MgCaCl$_{4}$ (space group P2/m, No. 10), freestanding sheet, 2-layer
functional: PBE+D3(BJ)
electron affinity χ: 2.8 eV

WSeTe (space group Pnnm), sheet, 2 layers
functional: rev-vdW-DF2
electron affinity χ: 3.9 eV

Cd2SSe (space group P3m1), (11-20) surface, 8.4 Å film
functional: GGA-PBEsol
electron affinity χ: 4.3 eV

(010)-oriented SnSi$_{5}$ surface (space group Imm2, No. 44), 11.9-Å-thick slab passivated with hydrogen
functional: GGA-PBE
electron affinity χ: 3.7 eV